Computed values

| Crystal | Symmetry | System | Functional | Remark | N(E) within ~0.4 eV of E_F [states/eV per atom] |
|---|---|---|---|---|---|
| Pt4Ni3Al2 | C2/m | Co substituting for Pt (next to 4 Al, 4 Ni and 4 Pt), 1 in 16 | mBEEF | doubtful: the cells may be in different spin or electronic states, so their differences needn't come from the stated change | 0.614 |